Simulation summary

According to r²SCAN + SOC, holes in MgZn2N2 (P-3m1) (remark: The undoped crystal's own electrons and holes change the coefficient by 10 μV/K or more up to 10¹⁸ per cm³ at 600 K and up to 10¹⁹ at 900 K, and the second set's often at heavier doping and lower temperature too. Those values, of which some even have their sign reversed, hang on the gap, and on giving electrons and holes the same relaxation time. r2SCAN usually makes a gap too narrow. HSE06 gives these bands a gap of 1.45 eV) has a maximum power factor per unit relaxation time (PF/τ) at room temperature of 11 ×10¹⁰ W/(m K² s), a maximum power factor per unit relaxation time (PF/τ) at 600 K of 28 ×10¹⁰ W/(m K² s) and a maximum power factor per unit relaxation time (PF/τ) at 900 K of 54 ×10¹⁰ W/(m K² s).

At the HSE06 + SOC level, conduction electrons in trigonal Ca₅Nb₄O₁₅ (P-3m1) shows a maximum power factor per unit relaxation time (PF/τ) at room temperature of 21 ×10¹⁰ W/(m K² s), a maximum power factor per unit relaxation time (PF/τ) at 600 K of 44 ×10¹⁰ W/(m K² s) and a maximum power factor per unit relaxation time (PF/τ) at 900 K of 58 ×10¹⁰ W/(m K² s).